DFT results

## (OH + H)/Si(100)-(2×1) (1 OH and 1 H per dimer, all OH on the same side of the row), MoO2Cl2 adsorbed on a full inhibitor layer of (dimethylamino)trimethylsilane (bound by SiMe3(NMe2) + H* → SiC3H9* + C2H7N; 3.4 per nm²), less one molecule per cell,, 1.18 nm² supercell
r2SCAN+rVV10 results
remark: not checked against measurements
energy of molecular adsorption, with negative values meaning bound: -0.82 eV

## bare W(110), (cyclopentadienyl)tris(dimethylamido)hafnium adsorbed on a full inhibitor layer of butylphosphonic acid (bound by BuPO3H2 → PC4H10O3* + ½ H2; 5.4 per nm²), 1.48 nm² cell
r2SCAN+rVV10 results
remark: not checked against measurements
energy of molecular adsorption, with negative values meaning bound: -0.69 eV

## β-Si$_3$N$_4$(0001) surface terminated with 6.0 OH nm⁻² and 6.0 NH nm⁻², ethanol adsorbed, 1.50 nm² supercell
ωB97M-V//r2SCAN+rVV10 results
remark: not checked against measurements; the slab has a lower form
energy of molecular adsorption, with negative values meaning bound: -0.76 eV

## amorphous SiO$_2$ surface with an OH density of 4.1 nm⁻², bis(acetylacetonato)dicarbonylruthenium adsorbed, 1.45 nm² supercell
ωB97M-V//r2SCAN+rVV10 results
remark: not checked against measurements; one patch of a glass that a learned potential made; the slab has a lower form
energy of molecular adsorption, with negative values meaning bound: -1.39 eV

## bare Ru(0001) surface, bis(cyclopentadienyl)ruthenium adsorbed on a full inhibitor layer of butanethiol (bound by BuSH → C4H9S* + ½ H2; 5.7 per nm²), 1.57 nm² supercell
rev-vdW-DF2//r2SCAN+rVV10 results
remark: not checked against measurements
energy of molecular adsorption, with negative values meaning bound: -0.52 eV

## bare Mo(110) surface, butyltrihydroxysilane adsorbed, 1.12 nm² supercell
RPBE//r2SCAN+rVV10 results
remark: not checked against measurements
energy of molecular adsorption, with negative values meaning bound: 0.06 eV

## amorphous Al$_2$O$_3$ surface with an OH density of 7.2 nm⁻², Mo(CO)6 adsorbed on a full inhibitor layer of 2,2,6,6-tetramethyl-3,5-heptanedione (enol) (bound by Hthd + OH* → C11H19O2* + H2O; 1.8 per nm²), less one molecule per cell,, 1.11 nm² supercell
rev-vdW-DF2//r2SCAN+rVV10 results
remark: not checked against measurements; one patch of a glass that a learned potential made; the slab has a lower form
energy of molecular adsorption, with negative values meaning bound: -0.56 eV

## bare Cu(111) surface, tricarbonyl(2,3-dimethylbutadiene)ruthenium adsorbed on a full inhibitor layer of acetic acid (bound by AcOH → C2H3O2* + ½ H2; 6.7 per nm²), 1.48 nm² supercell
r2SCAN+rVV10 results
remark: not checked against measurements
energy of molecular adsorption, with negative values meaning bound: -0.44 eV

## amorphous Ta$_2$O$_5$ surface with an OH density of 4.7 nm⁻², tricarbonyl(trimethylenemethane)ruthenium adsorbed on a full inhibitor layer of butanethiol (bound by BuSH + OH* → C4H9S* + H2O; 3.1 per nm²), less one molecule per cell,, 1.27 nm² supercell
HSE06-D3(BJ)//r2SCAN+rVV10 results
remark: not checked against measurements; one patch of a glass that a learned potential made; the slab has a lower form
energy of molecular adsorption, with negative values meaning bound: -1.09 eV

## TiN(111), with a full layer of O in the places of the next N, and H on one O in three, tricarbonyl(1,3-cyclohexadiene)ruthenium adsorbed, 0.93 nm² cell
RPBE//r2SCAN+rVV10 results
remark: not checked against measurements
energy of molecular adsorption, with negative values meaning bound: 0.25 eV